DFT results

Calculations on one In atom on free-standing pristine monolayer 1H-WSe2 with r2SCAN+rVV10 (remark: not checked against measurements) yield an activation energy for penetration of the sheet from the site where it lands of 5.38 eV.
Calculations on single Cs adatom on free-standing pristine graphene with HSE06+rVV10 on r2SCAN+rVV10 geometries (remark: not checked against measurements) yield an activation energy for penetration of the sheet from the site where it lands of 19.92 eV.
With r2SCAN+rVV10, we obtain for Al single atom + V_S(top) in free-standing 1T-ZrS2 monolayer (remark: not checked against measurements) a permeation barrier through the sheet from the upper side, relative to the adsorption site where the atom lands of 1.95 eV and an out-of-plane diffusion barrier across the sheet from the bottom side, from the landing site of 1.57 eV.
Calculations on Pt single atom on pristine GaS monolayer, free-standing with r2SCAN+rVV10 (remark: not checked against measurements; a trap on the path costs more to leave) yield an activation energy for penetration of the sheet from the site where it lands of 0.99 eV.
With rev-vdW-DF2 on r2SCAN+rVV10 geometries, we obtain for one Na atom on defect-free freestanding single-layer 1H-MoS2 (remark: not checked against measurements) an activation energy for penetration of the sheet from the site where it lands of 7.98 eV.
With HSE06+rVV10 on r2SCAN+rVV10 geometries, we obtain for a lone lithium (Li) atom on free-standing pristine monolayer h-BN, lattice stretched 4% in both in-plane directions (remark: not checked against measurements) an activation energy for penetration of the sheet from the site where it lands of 5.13 eV.
With RPBE on r2SCAN+rVV10 geometries, we obtain for one Pd adatom on unsupported monolayer 1H-MoS2 with both S sites of one vertical column occupied by O (remark: not checked against measurements) an activation energy for penetration of the sheet from the site where it lands of 5.44 eV.
With rev-vdW-DF2 on r2SCAN+rVV10 geometries, we obtain for one H atom on free-standing monolayer h-BN with a divacancy (remark: r2SCAN+rVV10 missed the one such barrier measured; only between two bound sites, not for getting free; leaving the opening costs more; partly strain, at r2SCAN+rVV10's lattice constant) a barrier to cross the sheet from the site where it first adsorbs of 0.05 eV.
With HSE06+rVV10 on r2SCAN+rVV10 geometries, we obtain for single Pt atom on free-standing ML h-BN with an B-rich 5-7 tilt grain boundary (B-B bonds, misorientation 21.8°) (remark: not checked against measurements) a permeation barrier through the sheet from the upper side, relative to the adsorption site where the atom lands of 3.34 eV and an out-of-plane diffusion barrier across the sheet from the bottom side, from the landing site of 3.33 eV.
Calculations on a lone silver (Ag) atom on free-standing pristine monolayer h-BN, lattice stretched 4% in both in-plane directions with RPBE on r2SCAN+rVV10 geometries (remark: not checked against measurements) yield an activation energy for penetration of the sheet from the site where it lands of 8.05 eV.
Calculations on one Ti adatom on free-standing monolayer 1H-MoS2 with a 21.8° pentagon-heptagon tilt boundary containing Mo-Mo bonds with r2SCAN+rVV10 (remark: not checked against measurements; assumes that the spin changes freely; leaving the opening costs more) yield an activation energy for penetration of the sheet from the site where it lands of 1.13 eV.
With rev-vdW-DF2 on r2SCAN+rVV10 geometries, we obtain for single Ta atom on freestanding monolayer h-BN with a tetravacancy (one B and its three nearest neighbours missing) (remark: not checked against measurements; leaving the opening costs more) an activation energy for penetration of the sheet from the site where it lands of 0.02 eV.